Task: estimate the r²SCAN result for CoCu [Pm-3m].
Answer: density of states within about 0.2 eV of the Fermi energy 0.866 states/eV per atom, mean magnitude of the group velocity on the Fermi surface 3.461 10⁵ m/s, spin polarisation near the Fermi level -65.03 %, C11 35.25 GPa, C12 207.0 GPa and C44 -23.02 GPa

Task: estimate the WC result for AlB2-type B2Mo.
Answer: density of states within about 0.2 eV of the Fermi energy 0.486 states/eV per atom and mean magnitude of the group velocity on the Fermi surface 6.463 10⁵ m/s

Task: estimate the vdW-DF-cx result for tetragonal InIr2Ti2 [P4/mbm].
Answer: density of states within about 0.2 eV of the Fermi energy 0.681 states/eV per atom

Task: estimate the rMS-RPBEl result for tetragonal B2Co2LaO3Y2 [I4/mmm] (+1% biaxial strain in (001), no Poisson relaxation).
Answer: density of states within about 0.2 eV of the Fermi energy 0.292 states/eV per atom

Task: estimate the r2SCAN+rVV10 result for trigonal Mo3Nb4V2 [P-3m1] (under biaxial strain of -1% in the (0001) plane).
Answer: density of states within about 0.2 eV of the Fermi energy 1.050 states/eV per atom

Q: What does r2SCAN+rVV10 give for W2RuCo5 [Amm2] (+1.5% uniaxial strain along [010])?
A: The density of states within about 0.2 eV of the Fermi energy is 0.858 states/eV per atom.

Task: estimate the r²SCAN result for tetragonal CdInPt [P4/nmm].
Answer: density of states within about 0.2 eV of the Fermi energy 0.418 states/eV per atom

Task: estimate the HSE result for orthorhombic CoMo5Ti2 [Pmmm] (+3% [100] uniaxial strain).
Answer: density of states within about 0.2 eV of the Fermi energy 0.557 states/eV per atom, spin polarisation near the Fermi level 19.87 % and maximum spin magnetic moment on a single atom 1.817 μB

Q: What does PBEsol+SOC give for tetragonal O4Rb3Rh [I4/mmm]?
A: The density of states within about 0.2 eV of the Fermi energy is 0.554 states/eV per atom, the maximum spin magnetic moment on a single atom is 0.880 μB and the max. abs. orbital moment on a single atom is 0.009 μB.

Task: estimate the r²SCAN result for a sheet of Sn4Se3Te5.
Answer: density of states within about 0.2 eV of the Fermi energy 0.202 states/eV per atom

Q: What does MS2 give for orthorhombic Al4Cu2Ni [Cmmm]?
A: The density of states within about 0.2 eV of the Fermi energy is 0.191 states/eV per atom.

Q: What does N12 give for orthorhombic B4Cr2InNb [Pmmm]?
A: The density of states within about 0.2 eV of the Fermi energy is 0.548 states/eV per atom.